| formula | symmetry | functional | remark | formation energy [eV per atom] |
|---|---|---|---|---|
| intermetallic MgLaSn | P6$_{3}$/mmc, hexagonal | r2SCAN+SOC | - | -0.7 |
| Ir6Pb5Ge | R32 | SevenNet-0 (machine-learned potential) | - | 0.2 |
| ordered In$_{0.5}$Ga$_{0.5}$As$_{0.5}$Sb$_{0.5}$ | Cc, monoclinic | DFT (PBEsol) | - | -0.2 |
| barium lutetium tungsten oxide Ba$_{2}$LuWO$_{6}$ | C2/m, monoclinic | HSE06 hybrid DFT | - | -2.9 |
| intermetallic WZn | P2$_{1}$/m, monoclinic | HSE06 hybrid DFT | doubtful: it includes the strain energy of another functional's geometry | 0.2 |
| intermetallic Au$_{4}$InSn$_{3}$ | Pmm2, orthorhombic | WC | doubtful: it includes the strain energy of another functional's geometry | -0.2 |
| ordered K$_{0.8}$Li$_{0.2}$I | R$\bar{3}$m, rhombohedral | DFT (PBEsol) | - | -1.6 |
| Hf2NbC3 | P-3m1 | OFR2 | doubtful: it includes the strain energy of another functional's geometry | -1.0 |